DFT results

## Ta8Ti(110) surface in I4/mmm, t_film = 13.9 Å
PET-OMat-S (machine-learned potential) results
E_surf: 2.19 J/m²